the reaction WO(N(CH3)2)* → W(N(CH3)2)* + O* on W(110) by harmonic transition-state theory on optB88-vdW//rev-vdW-DF2 (remark: the same calculation in rev-vdW-DF2 missed its lab check on barriers) -> log10(k1/s⁻¹), forward step, T = 200 °C 0.6, log10(k1/s⁻¹), forward step, T = 300 °C 2.8, log10(k1/s⁻¹), forward step, T = 400 °C 4.3, log10 kb (s⁻¹ per site, unit coverages) at 300 °C 6.0
H-transfer step from adsorbed CH3CH(CH)NC(CH3)N to the Co(0001) surface, CH3CH(CH)NC(CH3)N* → CH3CH(C)NC(CH3)N* + H* by harmonic transition-state theory on r²SCAN+rVV10//rev-vdW-DF2 (remark: the same calculation in rev-vdW-DF2 missed its lab check on barriers) -> log10(k1/s⁻¹), forward step, T = 200 °C 5.9, log10(k1/s⁻¹), forward step, T = 300 °C 7.2, log10(k1/s⁻¹), forward step, T = 400 °C 8.1, log10 kb (s⁻¹ per site, unit coverages) at 300 °C 9.9
H-transfer step from adsorbed SiHCH3 to the Mo(110) surface, SiHCH3* → SiCH3* + H* by harmonic transition-state theory on RPBE//rev-vdW-DF2 (remark: the saddle is mainly another motion than the bond's breaking) -> log10(k1/s⁻¹), forward step, T = 200 °C 9.9, log10(k1/s⁻¹), forward step, T = 300 °C 10.4, log10(k1/s⁻¹), forward step, T = 400 °C 10.7, log10 kb (s⁻¹ per site, unit coverages) at 300 °C 7.2
reaction Ru(EtCp)* + H* → Ru* + EtCpH* on Ru(10-15), EtCpH: 1-ethylcyclopentadiene by harmonic transition-state theory on r²SCAN+rVV10//rev-vdW-DF2 (remark: the same calculation in rev-vdW-DF2 missed its lab check on barriers; the saddle is only one stage's, and another may be higher; DFT didn't follow the whole path) -> log10(kf/s⁻¹) at 200 °C, per site at unit coverages -7.4, log10(kf/s⁻¹) at 300 °C, per site at unit coverages -3.7, log10(kf/s⁻¹) at 400 °C, per site at unit coverages -1.1, log10 kb (s⁻¹ per site, unit coverages) at 300 °C 5.2
reaction Al(N(CH3)2)(C2H5)2* → Al(N(CH3)2)(C2H5)* + C2H5* on Al/Sc-terminated Al3Sc(111) by harmonic transition-state theory on rev-vdW-DF2 (remark: this method missed its lab check on barriers) -> log10(k1/s⁻¹), forward step, T = 200 °C 7.8, log10(k1/s⁻¹), forward step, T = 300 °C 8.7, log10(k1/s⁻¹), forward step, T = 400 °C 9.3, log10 kb (s⁻¹ per site, unit coverages) at 300 °C 6.7, log10 of the fraction of gas-phase collisions with the surface that lead to reaction at 300 °C 0.0
I-transfer step from adsorbed AlI2 to the Cu(111) surface, AlI2* → AlI* + I* by harmonic transition-state theory on rev-vdW-DF2 (remark: this method missed its lab check on barriers; the saddle has no imaginary mode on a rigid slab) -> log10(k1/s⁻¹), forward step, T = 200 °C 12.5, log10(k1/s⁻¹), forward step, T = 300 °C 12.5, log10(k1/s⁻¹), forward step, T = 400 °C 12.5, log10 kb (s⁻¹ per site, unit coverages) at 300 °C 11.6
the reaction SiCl2OCH(CH3)2* → CH3CH(CH3)O* + SiCl2* on Si-terminated C49-TiSi2(021) (axes a < c < b) by harmonic transition-state theory on RPBE//rev-vdW-DF2 -> log10(k1/s⁻¹), forward step, T = 200 °C 9.2, log10(k1/s⁻¹), forward step, T = 300 °C 10.0, log10(k1/s⁻¹), forward step, T = 400 °C 10.5, log10 kb (s⁻¹ per site, unit coverages) at 300 °C 6.0
reaction Cu(acac)* → Cu(CH3C(O)CHC(CH2)O)* + H* on Al-terminated θ-CuAl2(001), acac: acetylacetonate by harmonic transition-state theory on RPBE//rev-vdW-DF2 (remark: the surface itself rearranges) -> log10(k1/s⁻¹), forward step, T = 200 °C 1.4, log10(k1/s⁻¹), forward step, T = 300 °C 3.6, log10(k1/s⁻¹), forward step, T = 400 °C 5.1, log10 kb (s⁻¹ per site, unit coverages) at 300 °C 4.7
elementary step *SiHN(C(CH3)(NCH3))(CH3) → *SiN(C(CH3)(NCH3))(CH3) + *H over IrSi(011) (Si-terminated, cell with b < a < c) by harmonic transition-state theory on r²SCAN+rVV10//rev-vdW-DF2 (remark: the same calculation in rev-vdW-DF2 missed its lab check on barriers) -> log10(k1/s⁻¹), forward step, T = 200 °C 6.5, log10(k1/s⁻¹), forward step, T = 300 °C 7.6, log10(k1/s⁻¹), forward step, T = 400 °C 8.4, log10 kb (s⁻¹ per site, unit coverages) at 300 °C 6.5
the reaction C2H6* → C2H5* + H* on Co/Si-terminated CoSi2(110) by harmonic transition-state theory on r²SCAN+rVV10//rev-vdW-DF2 (remark: the same calculation in rev-vdW-DF2 missed its lab check on barriers) -> log10(k1/s⁻¹), forward step, T = 200 °C 2.3, log10(k1/s⁻¹), forward step, T = 300 °C 3.9, log10(k1/s⁻¹), forward step, T = 400 °C 5.0, log10 kb (s⁻¹ per site, unit coverages) at 300 °C 4.6, log10 of the fraction of gas-phase collisions with the surface that lead to reaction at 300 °C -7.7
*W(CH3)3 → *W(CH3)2 + *CH3 on the Si-terminated (112) facet of tetragonal-phase WSi2 by harmonic transition-state theory on RPBE//rev-vdW-DF2 (remark: the saddle has no imaginary mode on a rigid slab; further bonds break past the saddle) -> log10(k1/s⁻¹), forward step, T = 200 °C 9.7, log10(k1/s⁻¹), forward step, T = 300 °C 10.2, log10(k1/s⁻¹), forward step, T = 400 °C 10.6, log10 kb (s⁻¹ per site, unit coverages) at 300 °C -7.4
the reaction NH2* + O* → NH* + OH* on Al/Ni-terminated NiAl(110) by harmonic transition-state theory on optB88-vdW//rev-vdW-DF2 (remark: the same calculation in rev-vdW-DF2 missed its lab check on barriers; a lower minimum lies just before the saddle) -> log10(kf/s⁻¹) at 200 °C, per site at unit coverages 2.3, log10(kf/s⁻¹) at 300 °C, per site at unit coverages 4.1, log10(kf/s⁻¹) at 400 °C, per site at unit coverages 5.5
the reaction CH3O* → HCHO* + H* on Ni-terminated δ-Ni2Si(100) (axes b < a < c) by harmonic transition-state theory on r²SCAN+rVV10//rev-vdW-DF2 (remark: the same calculation in rev-vdW-DF2 missed its lab check on barriers) -> log10(k1/s⁻¹), forward step, T = 200 °C 3.5, log10(k1/s⁻¹), forward step, T = 300 °C 5.1, log10(k1/s⁻¹), forward step, T = 400 °C 6.3, log10 kb (s⁻¹ per site, unit coverages) at 300 °C 9.7
the reaction CHC(CF3)O* → CC(CF3)O* + H* on Rh(211) by harmonic transition-state theory on RPBE//rev-vdW-DF2 -> log10(k1/s⁻¹), forward step, T = 200 °C 10.3, log10(k1/s⁻¹), forward step, T = 300 °C 10.8, log10(k1/s⁻¹), forward step, T = 400 °C 11.1, log10 kb (s⁻¹ per site, unit coverages) at 300 °C 6.4
surface reaction CoH(PF3)4(ads) → Co(PF3)4(ads) + H(ads) on Al/Co-terminated CoAl(110) initially covered with PF3 at 1.9 per nm², supercell area of 1.6 nm² by harmonic transition-state theory on RPBE//rev-vdW-DF2 (remark: the program warned about an electronic state; may be too fast, as any rise to the separated fragments isn't counted; the reactant is unbound in this method, so this means little) -> log10(k1/s⁻¹), forward step, T = 200 °C 5.3, log10(k1/s⁻¹), forward step, T = 300 °C 6.7, log10(k1/s⁻¹), forward step, T = 400 °C 7.7
CH3CH(ads) → CH3C(ads) + H(ads) on hexagonal MoSi2(10-11) (Si termination) by harmonic transition-state theory on RPBE//rev-vdW-DF2 -> log10(k1/s⁻¹), forward step, T = 200 °C 4.0, log10(k1/s⁻¹), forward step, T = 300 °C 5.6, log10(k1/s⁻¹), forward step, T = 400 °C 6.7, log10 kb (s⁻¹ per site, unit coverages) at 300 °C 8.7
chain-breaking step C6* → 2 CCC* on the Al-terminated Al3Ta(110) slab, chain-C6: a chain of bare carbon atoms by harmonic transition-state theory on RPBE//rev-vdW-DF2 -> log10(k1/s⁻¹), forward step, T = 200 °C -0.3, log10(k1/s⁻¹), forward step, T = 300 °C 2.0, log10(k1/s⁻¹), forward step, T = 400 °C 3.7, log10 kb (s⁻¹ per site, unit coverages) at 300 °C -16.7
reaction (EtCp)* → cyclo[C(CHCH3)CHCHCHCH]* + H* on Al-terminated RuAl(100) by harmonic transition-state theory on rev-vdW-DF2 (remark: this method missed its lab check on barriers) -> log10(k1/s⁻¹), forward step, T = 200 °C 3.4, log10(k1/s⁻¹), forward step, T = 300 °C 4.9, log10(k1/s⁻¹), forward step, T = 400 °C 6.0, log10 kb (s⁻¹ per site, unit coverages) at 300 °C 1.9
the reaction SiF3N(CH3)2* → N(CH3)2* + SiF3* on Si-terminated Mo3Si(110) by harmonic transition-state theory on RPBE//rev-vdW-DF2 (remark: DFT didn't follow the whole path; the reactant is unbound in this method, so this means little) -> log10(k1/s⁻¹), forward step, T = 200 °C 5.3, log10(k1/s⁻¹), forward step, T = 300 °C 6.3, log10(k1/s⁻¹), forward step, T = 400 °C 7.0
Cl-transfer step from adsorbed SiHCl3 to the Ni(111) surface, SiHCl3* → SiHCl2* + Cl* by harmonic transition-state theory on optB88-vdW//rev-vdW-DF2 (remark: the same calculation in rev-vdW-DF2 missed its lab check on barriers; it probably has a faster way to split; the saddle is mainly another motion than the bond's breaking) -> log10(k1/s⁻¹), forward step, T = 200 °C 8.6, log10(k1/s⁻¹), forward step, T = 300 °C 9.3, log10(k1/s⁻¹), forward step, T = 400 °C 9.7, log10 kb (s⁻¹ per site, unit coverages) at 300 °C -1.8, log10 of the fraction of gas-phase collisions with the surface that lead to reaction at 300 °C -2.1
surface step IrF6* + Al* → IrF5* + AlF* on the (111) face of iridium by harmonic transition-state theory on optB88-vdW//rev-vdW-DF2 (remark: the same calculation in rev-vdW-DF2 missed its lab check on barriers; the barrier may be too low, as DFT didn't follow the whole path) -> log10(kf/s⁻¹) at 200 °C, per site at unit coverages 12.1, log10(kf/s⁻¹) at 300 °C, per site at unit coverages 12.2, log10(kf/s⁻¹) at 400 °C, per site at unit coverages 12.2, log10 kb (s⁻¹ per site, unit coverages) at 300 °C -15.0
surface reaction OH(ads) → H(ads) + O(ads) on Si-terminated TaSi2(10-12) by harmonic transition-state theory on optB88-vdW//rev-vdW-DF2 (remark: the same calculation in rev-vdW-DF2 missed its lab check on barriers) -> log10(k1/s⁻¹), forward step, T = 200 °C 6.4, log10(k1/s⁻¹), forward step, T = 300 °C 7.5, log10(k1/s⁻¹), forward step, T = 400 °C 8.4
splitting of surface-bound C2H4 into 2 surface-bound CH2 fragments on aluminum-terminated Al3Ti(110) by harmonic transition-state theory on rev-vdW-DF2 (remark: this method missed its lab check on barriers) -> log10(k1/s⁻¹), forward step, T = 200 °C 0.7, log10(k1/s⁻¹), forward step, T = 300 °C 3.0, log10(k1/s⁻¹), forward step, T = 400 °C 4.6, log10 kb (s⁻¹ per site, unit coverages) at 300 °C -0.6, log10 of the fraction of gas-phase collisions with the surface that lead to reaction at 300 °C -9.8
CH2C(CH2)NH2* → CH2C(CH2)NH* + H* on the Si-terminated NiSi2(111) surface by harmonic transition-state theory on RPBE//rev-vdW-DF2 -> log10(k1/s⁻¹), forward step, T = 200 °C 6.3, log10(k1/s⁻¹), forward step, T = 300 °C 7.4, log10(k1/s⁻¹), forward step, T = 400 °C 8.2, log10 kb (s⁻¹ per site, unit coverages) at 300 °C 4.9
splitting of adsorbed PO into oxygen and phosphorus adatoms on the aluminum-terminated (110) face of gamma-phase TiAl by harmonic transition-state theory on rev-vdW-DF2 (remark: this method missed its lab check on barriers) -> log10(k1/s⁻¹), forward step, T = 200 °C 12.7, log10(k1/s⁻¹), forward step, T = 300 °C 12.7, log10(k1/s⁻¹), forward step, T = 400 °C 12.7, log10 kb (s⁻¹ per site, unit coverages) at 300 °C -4.8
the reaction Al(acac)I2* → AlI2* + acac* on Al/Ir-terminated IrAl(110), acac: acetylacetonate by harmonic transition-state theory on optB88-vdW//rev-vdW-DF2 (remark: the same calculation in rev-vdW-DF2 missed its lab check on barriers; the barrier may be far too high, as the path may not begin at the reactant's lowest pose; DFT didn't follow the whole path) -> log10(k1/s⁻¹), forward step, T = 200 °C 3.1, log10(k1/s⁻¹), forward step, T = 300 °C 4.8, log10(k1/s⁻¹), forward step, T = 400 °C 6.1, log10 kb (s⁻¹ per site, unit coverages) at 300 °C 10.1, log10 of the fraction of gas-phase collisions with the surface that lead to reaction at 300 °C 0.0
surface reaction COH(ads) → CO(ads) + H(ads) on ScSi(010) with mixed Sc/Si termination (c < a < b) by harmonic transition-state theory on r²SCAN+rVV10//rev-vdW-DF2 (remark: the same calculation in rev-vdW-DF2 missed its lab check on barriers; the program warned about an electronic state) -> log10(k1/s⁻¹), forward step, T = 200 °C 7.6, log10(k1/s⁻¹), forward step, T = 300 °C 8.5, log10(k1/s⁻¹), forward step, T = 400 °C 9.1, log10 kb (s⁻¹ per site, unit coverages) at 300 °C -4.7
the reaction MoO(NH3)Cl4* → MoOCl4* + NH3* on Mo/N-terminated β-Mo2N(001) by harmonic transition-state theory on r²SCAN+rVV10//rev-vdW-DF2 (remark: the same calculation in rev-vdW-DF2 missed its lab check on barriers; only an estimate, as no saddle converged; further bonds break past the saddle) -> log10(k1/s⁻¹), forward step, T = 200 °C 10.6, log10(k1/s⁻¹), forward step, T = 300 °C 11.4, log10(k1/s⁻¹), forward step, T = 400 °C 11.9
SiBrCl3* → SiCl3* + Br* on the Si-terminated Mo5Si3(110) surface by harmonic transition-state theory on rev-vdW-DF2 (remark: this method missed its lab check on barriers; DFT didn't follow the whole path) -> log10(k1/s⁻¹), forward step, T = 200 °C 9.1, log10(k1/s⁻¹), forward step, T = 300 °C 9.7, log10(k1/s⁻¹), forward step, T = 400 °C 10.2, log10 kb (s⁻¹ per site, unit coverages) at 300 °C -5.8, log10 of the fraction of gas-phase collisions with the surface that lead to reaction at 300 °C -3.4
Br loss from SiBr3* to give SiBr2* and Br* on the Si-terminated (210) facet of TiSi (axis convention b < c < a) by harmonic transition-state theory on optB88-vdW//rev-vdW-DF2 (remark: the same calculation in rev-vdW-DF2 missed its lab check on barriers) -> log10(k1/s⁻¹), forward step, T = 200 °C 12.0, log10(k1/s⁻¹), forward step, T = 300 °C 12.1, log10(k1/s⁻¹), forward step, T = 400 °C 12.2, log10 kb (s⁻¹ per site, unit coverages) at 300 °C 9.7
reaction Hf(CH3)2(Cp)* → Hf(CH3)(Cp)* + CH3* on Si-terminated HfSi(210) (axes b < c < a) by harmonic transition-state theory on rev-vdW-DF2 (remark: this method missed its lab check on barriers) -> log10(k1/s⁻¹), forward step, T = 200 °C 4.8, log10(k1/s⁻¹), forward step, T = 300 °C 6.2, log10(k1/s⁻¹), forward step, T = 400 °C 7.2, log10 kb (s⁻¹ per site, unit coverages) at 300 °C 9.2
reaction (Cp)* → cyclo[CCHCHCHCH]* + H* on Ru/Si-terminated CsCl-type RuSi(110) by harmonic transition-state theory on RPBE//rev-vdW-DF2 (remark: the barrier may be too low, as DFT didn't follow the whole path) -> log10(k1/s⁻¹), forward step, T = 200 °C 4.4, log10(k1/s⁻¹), forward step, T = 300 °C 6.1, log10(k1/s⁻¹), forward step, T = 400 °C 7.3, log10 kb (s⁻¹ per site, unit coverages) at 300 °C 7.3